First-principles data

CsDyCdSe3 (Cmcm) was studied in HSE06 (remark: 4f levels left out), where its calculated energy gap equals 3.11 eV. Experimentally, it has a band gap of 2.57 eV (single crystal, (010) face). InGaSe3 (P61) was studied in evGW0, where its calculated energy gap equals 2.72 eV. GeBrCl (R3m) was studied in DD-r²SCANH with spin-orbit coupling, where its calculated energy gap equals 3.83 eV. AgMg2InS4 (Cmmm) was studied in r2SCAN, where its calculated energy gap equals 0.27 eV.